Simulation summary

formula & space group & system & method & result \\
\hline
ZnMgSi$_2$O$_6$ & C2/c & at 300 K & r2SCAN meta-GGA & lattice thermal conductivity 7.0 W m-1 K-1; lattice thermal conductivity without isotope scattering 7.1 W m-1 K-1; lattice thermal conductivity κ$_L$ for 100 nm grains 4.8 W m-1 K-1; lattice thermal diffusivity (D$_{lat}$) 2.8 mm²/s; isochoric volumetric heat capacity 2.51 MJ/(m³ K); heat-capacity-weighted relative anharmonic linewidth (% of phonon frequency) 1.7 \\
baddeleyite-type NbON & P2$_1$/c & at 300 K & r2SCAN meta-GGA & lattice thermal conductivity 20 W m-1 K-1; lattice thermal conductivity without isotope scattering 20 W m-1 K-1; lattice thermal conductivity κ$_L$ for 100 nm grains 12 W m-1 K-1; lattice thermal diffusivity (D$_{lat}$) 7.2 mm²/s; isochoric volumetric heat capacity 2.75 MJ/(m³ K); heat-capacity-weighted relative anharmonic linewidth (% of phonon frequency) 1.0 \\
NbPdCa$_2$O$_6$ & P2$_1$/m & at 600 K & r2SCAN meta-GGA & lattice thermal conductivity 2.9 W m-1 K-1; lattice thermal conductivity without isotope scattering 2.9 W m-1 K-1; lattice thermal conductivity κ$_L$ for 100 nm grains 2.5 W m-1 K-1; lattice thermal diffusivity (D$_{lat}$) 0.89 mm²/s; isochoric volumetric heat capacity 3.22 MJ/(m³ K); heat-capacity-weighted relative anharmonic linewidth (% of phonon frequency) 5.1 \\
CaBiO2Cl & P21/m & at 300 K & r2SCAN meta-GGA & lattice thermal conductivity along the a axis 1.6 W m-1 K-1; κ$_{lat}$ (b axis) 5.0 W m-1 K-1; κ$_{ph}$ ∥ c 2.9 W m-1 K-1 \\